Computed values

- amorphous multicomponent oxide with In, Ga and Zn cations in a mole ratio of 1:1:2, O atom (bonded to 2 In and 1 Zn; 3.47 Å from the defect) at interstitial H (charge -1; as H on metal; nearest metals Zn at 1.5 Å, In at 2.0 Å, In at 3.3 Å, Zn at 3.6 Å and In at 3.7 Å): DFT-r2SCAN (remark: such values missed their lab check; a learned potential made the glass; usually not the lowest form at this charge; includes a lasting rearrangement of the glass) quadrupole coupling C_Q of ¹⁷O 4.01 MHz, field-gradient asymmetry η 0.33
- silicon [Fd-3m], interstitial Zn at the 30° Shockley partial, Burgers vector 1/6⟨112⟩, line along ⟨110⟩, glide plane (111), core structure: glide set, with its core atoms paired along the line, one defect per 15.4 Å of line: HSE06 on r²SCAN geometries (remark: the same calculation in r2SCAN missed its lab check) binding energy to the dislocation (positive if they attract, Fermi level at mid-gap, charge 0 at the core and +1 in the bulk) 1.37 eV, binding energy to the dislocation (positive if they attract, charge +1) 1.07 eV, binding energy to the dislocation (positive if they attract, charge 0) 1.54 eV
- interstitial O in amorphous InGaZnO4 of low density (5.53 g/cm³), at a site where it rests at charge 0 as a peroxide ion, with O bonded to Zn at 2.05 Å, Zn at 2.05 Å, Zn at 2.35 Å, and O bonded to Zn at 2.14 Å, In at 2.20 Å, In at 2.26 Å: HSE06 (relaxed in HSE06) (remark: a learned potential made the glass; not checked against measurements, and a related check on crystals missed; one site in one model) effective correlation energy U -0.44 eV
- O vacancy holding two H in amorphous In-Ga-Zn oxide (In:Ga:Zn = 2:3:1): HSE06 (relaxed in HSE06) (remark: a learned potential made the glass; not checked against measurements) standard deviation over sites of the reaction energy per H of filling the vacancy from H2 gas (charge 0 when empty and 0 when filled, Fermi level at the conduction band minimum) 0.18 eV, standard deviation over sites of the reaction energy per H of filling the vacancy from H2 gas (charge +2 when empty and 0 when filled, Fermi level at the conduction band minimum) 0.43 eV